DFT results

With r²SCAN + SOC, we obtain for Rh8Ni (I4/mmm) a Ni orbital moment for magnetization along [110] of 0.050 μB.
Calculations on CoFe3 (P21/m) with r²SCAN + SOC yield a MAE/V of 0.21 MJ/m³, a MAE of 0.015 meV per magnetic atom, a magnetic anisotropy field HK of 0.21 T, a dimensionless magnetic hardness (κ) of 0.20 and a theoretical (BH)_max of 379 kJ/m³.
With DFT (r2SCAN), we obtain for CoCaN3 (C2/m) a √⟨u_a²⟩ of N at 298 K of 0.112 Å, a root-mean-square displacement of nitrogen atoms along b at 298 K of 0.141 Å and a root mean square atomic displacement (N, ∥ c, 298 K) of 0.085 Å.
Calculations on antisite zirconium on the scandium sublattice in ZrIn3Sc3Se8 (R-3m) with hybrid DFT (HSE06) (remark: further charges may be stable) yield a (0/+) defect level above the top of the valence band of 0.06 eV and a (0/+) defect level below the bottom of the conduction band of 0.24 eV.
Calculations on IrMo2Ti8 (C2/m) with DFT (r2SCAN) yield a Vzz(Ir) of 5.57 ×10²¹ V/m² and an Ir quadrupolar asymmetry parameter ηQ of 0.41.
Calculations on SnGa2Sr6 (Immm) with DFT (r2SCAN) yield an enthalpy of formation of -0.43 eV per atom.
With HSE06 + SOC, we obtain for BaGe2As2 (P42mc) a Seebeck coefficient S of the undoped material at 900 K of -6 uV/K.
With DFT (r2SCAN), we obtain for IrRuLaP2 (I-4m2) a magnitude of e²qQ/h at the Ru site of 9.95 MHz, a highest Ru NQR frequency of 2.99 MHz, a Vzz(Ir) of 9.43 ×10²¹ V/m², an Ir quadrupolar asymmetry parameter ηQ of 0.00, a magnitude of e²qQ/h at the Ir site of 186 MHz and a highest Ir NQR frequency of 93.1 MHz.
With DFT (r2SCAN), we obtain for Sc0.8Nb0.2O1.7 on 4H-SiC (remark: a learned potential made the glass) an insulator density of 3.888 g/cm³ and an ε∞ of the gate dielectric of 4.252.
Calculations on Zr6MnCu (I4/mmm) with DFT (r2SCAN) yield a T_Curie of 284 K, a magnetic transition temperature (MFA) of 364 K, a Weiss temperature θW of 364 K, a bandwidth of spin-wave excitations of 126 meV, a spin wave stiffness D of 504 meV Å² and an Aex of 2.8 pJ/m.
Calculations on N vacancy in Hf2ON2 (P1) (site 1a at 0.74 0.49 0.95, in the growth that favours it most) with r²SCAN with HSE06 band edges yield a formation energy with the Fermi level at midgap of 1.29 eV.
Calculations on TaPt (P4/mmm) with DFT (r2SCAN) yield a Vzz(Ta) of 5.30 ×10²¹ V/m², a magnitude of e²qQ/h at the Ta site of 406 MHz, a highest Ta NQR frequency of 87.1 MHz, a Vzz(Pt) of -19.5 ×10²¹ V/m² and a Pt quadrupolar asymmetry parameter ηQ of 0.00.